Calculated properties

* PuGe3 [P4/mmm]: r²SCAN density of states within about 0.4 eV of the Fermi energy 0.965 states/eV per atom, largest atomic spin magnetic moment 5.090 μB
* UPt2In [I4/mmm]: PBEsol density of states within about 0.4 eV of the Fermi energy 1.614 states/eV per atom, Hill-averaged shear modulus G_H 22.44 GPa, Young's modulus (Voigt–Reuss–Hill average) 64.36 GPa, largest atomic spin magnetic moment 1.428 μB, VRH Poisson's ratio 0.434, longitudinal sound velocity v_l (polycrystalline) 3.450 km/s
* Ca2LaAg2In7 [R-3m]: r²SCAN density of states within about 0.4 eV of the Fermi energy 0.403 states/eV per atom
* Y3TaCo8 [R3m]: mBEEF density of states within about 0.4 eV of the Fermi energy 0.617 states/eV per atom, spin polarisation near the Fermi level -13.47 %, largest atomic spin magnetic moment 1.168 μB
* CrV2CN2 [Fmmm], +1% biaxial (001) strain at constant perpendicular cell length: HSE06 density of states within about 0.4 eV of the Fermi energy 0.208 states/eV per atom, spin polarisation near the Fermi level 10.14 %, largest atomic spin magnetic moment 2.137 μB
* YFeCd5 [P4/mmm]: r²SCAN (remark: not the ground state) density of states within about 0.4 eV of the Fermi energy 0.614 states/eV per atom, largest atomic spin magnetic moment 2.856 μB
* NiPdIn2 [Pmm2], under biaxial strain of +1% in the (001) plane: HSE06 density of states within about 0.4 eV of the Fermi energy 0.292 states/eV per atom, total energy per atom referenced to zero strain 1.648 meV/atom, mean in-plane stress σ_∥ (positive = tensile) 1.676 GPa
* Ge5Si10C [P3m1], under biaxial strain of +2% in the (0001) plane: PBEsol density of states within about 0.4 eV of the Fermi energy 0.089 states/eV per atom, total energy per atom referenced to zero strain 9.720 meV/atom, mean in-plane stress σ_∥ (positive = tensile) 3.910 GPa
* VAu3 [Pm-3m], spins tetrahedral: PBEsol density of states within about 0.4 eV of the Fermi energy 1.263 states/eV per atom, largest atomic spin magnetic moment 2.419 μB, relative energy (FM start = 0) 136.2 meV per V atom
* Nb15Co [Cmmm], under uniaxial strain of -0.8% in the [010] direction: HSE06 density of states within about 0.4 eV of the Fermi energy 0.972 states/eV per atom
* Co3Ga2Al [I4/mmm], I4/mmm order with 56% unlike pairs: r²SCAN density of states within about 0.4 eV of the Fermi energy 0.549 states/eV per atom, ΔE relative to the P4/mmm configuration 0.706 meV/atom
* Y8P4TeSe3 [Imm2], P = 0.5 GPa: SG4 density of states within about 0.4 eV of the Fermi energy 0.353 states/eV per atom